Simulation summary

| compound | space group | functional | shear modulus [GPa] | Young's modulus [GPa] | measured |
|---|---|---|---|---|---|
| Sc<sub>4</sub>SbS<sub>2</sub> | Cmcm | r²SCAN+rVV10 | 49 | 125 | - |
| Ta4Fe3 | P6/mmm | r²SCAN+rVV10 | 110 | 280 | - |
| HgInAlO4 | Imma | DFT-r2SCAN | 58 | 154 | - |
| Ba<sub>4</sub>ZrAs<sub>4</sub> | P-43n | r²SCAN+rVV10 | 18 | 47 | - |
| IrZn<sub>3</sub> | I4/mmm | DFT-r2SCAN | 56 | 152 | - |
| SnGeO4 | I41md | DFT-r2SCAN | 107 | 277 | - |
| Y<sub>3</sub>SbTe<sub>2</sub> | C2/m | r²SCAN+rVV10 | 34 | 88 | - |
| La<sub>2</sub>Mg<sub>5</sub>Ag<sub>3</sub> | Cmc2<sub>1</sub> | r²SCAN+rVV10 | 15 | 41 | - |
| Zr9O2N4 | C2/m | DFT-PBEsol | 92 | 239 | - |
| Y4Pd3Si | Pmm2 | r²SCAN+rVV10 | 28 | 75 | - |
| FeIr | Pm-3m | DFT-r2SCAN | 96 | 255 | - |
| Co3Sn2S2 | R-3m | DFT-r2SCAN | 63 | 160 | - |
| W<sub>2</sub>CuAl<sub>5</sub> | P4/mmm | r²SCAN+rVV10 | 119 | 290 | - |
| CaSc<sub>4</sub>O<sub>6</sub> | Cmcm | r²SCAN+rVV10 | 86 | 220 | - |
| Sc3Ir4Zn | P4/mmm | DFT-r2SCAN | 90 | 232 | - |
| CaLaN<sub>4</sub> | P4/mmm | r²SCAN+rVV10 | 40 | 107 | - |
| RhPt4 | I4/m | DFT-r2SCAN | 87 | 234 | - |
| NiMn<sub>3</sub>O<sub>8</sub> | R-3m | r²SCAN+U+rVV10 | 53 | 131 | - |
| Sr<sub>14</sub>Sn<sub>3</sub>As<sub>12</sub> | R3 | DFT-r2SCAN | 25 | 62 | - |
| double perovskite barium magnesium tungstate | - | DFT-PBEsol | 81 | 203 | - |
| NiIr<sub>3</sub>Ge<sub>4</sub> | Pm | DFT-r2SCAN | 78 | 204 | - |
| Na<sub>3</sub>Sc<sub>2</sub>Pb<sub>3</sub> | P6<sub>3</sub>/mcm | DFT-r2SCAN | 16 | 42 | - |
| fcc aluminum | - | DFT-r2SCAN | 42 | 110 | shear modulus 26.5 GPa (isotropic-solid value), Young's modulus 69 GPa (wire) |
| YNi<sub>2</sub>In | Pmma | DFT-r2SCAN | 47 | 122 | - |